First-principles data

* silicon, selenium–nitrogen defect pair (Se_Si–N_Si), charge 0, spin 1/2, about C3v symmetry, nucleus: Se with 3 Si at 2.42 to 2.43 Å, part of the defect, 2.42 Å from the atom with the most spin: HSE (remark: the cell is far too small for this state; sensitive to the k-mesh; the isotropic part lacks core polarization; in a test radical the isotropic part was over 25% off the all-electron value) smallest-magnitude principal value of the ⁷⁷Se hyperfine tensor 714 MHz, intermediate-magnitude principal value of the ⁷⁷Se hyperfine tensor 714 MHz, largest-magnitude principal value of the ⁷⁷Se hyperfine tensor 742 MHz